{"formula": "WMoTe4", "sg": "P-3m1", "xc": "HSE06@PBE", "calculated smallest direct gap [eV]": 1.430}
{"formula": "MoS6W2", "case": "sheet, uniaxial strain of +2.4% in the sheet plane, transverse to the shortest primitive vector, no Poisson relaxation", "xc": "PBEsol", "calculated smallest direct gap [eV]": 1.717}